We ran r²SCAN+rVV10 on a vacuum-separated Hf0.5Zr0.5O2 (011) slab containing 4 cation layers and constructed from the monoclinic structure (space group P21/c) (Hf/Zr/Hf/Zr plane sequence, bare faces) (remark: not checked against measurements) and found that its cation layer 1 effective coordination number (layers numbered from the surface, mean of top and bottom) is 5.25 and its cation layer 2 effective coordination number (layers numbered from the surface, mean of top and bottom) is 6.45.
When an unsupported 12-cation-layer HfO2 (001) slab cleaved from the tetragonal P42/nmc phase (indices defined for lattice constants 3.6, 3.6, 5.2 Å, nothing adsorbed) is calculated with r²SCAN+rVV10 (remark: not checked against measurements), the cation layer 1 effective coordination number (layers numbered from the surface, mean of top and bottom) is 4.6, the cation layer 2 effective coordination number (layers numbered from the surface, mean of top and bottom) is 5.9, the cation layer 3 effective coordination number (layers numbered from the surface, mean of top and bottom) is 6.4, the cation layer 4 effective coordination number (layers numbered from the surface, mean of top and bottom) is 6.6, the cation layer 5 effective coordination number (layers numbered from the surface, mean of top and bottom) is 6.7 and the cation layer 6 effective coordination number (layers numbered from the surface, mean of top and bottom) is 6.7.
We ran r²SCAN+rVV10 on a vacuum-separated ZrO2 (011) slab containing 8 cation layers and constructed from the monoclinic structure (space group P21/c) (surface oxygen replaced by fluorine (2 F per O), 2 O exchanged per side per 38 Å²) (remark: not checked against measurements) and found that its cation layer 1 effective coordination number (layers numbered from the surface, mean of top and bottom) is 5.6, its cation layer 2 effective coordination number (layers numbered from the surface, mean of top and bottom) is 6.7, its cation layer 3 effective coordination number (layers numbered from the surface, mean of top and bottom) is 6.6 and its cation layer 4 effective coordination number (layers numbered from the surface, mean of top and bottom) is 6.7.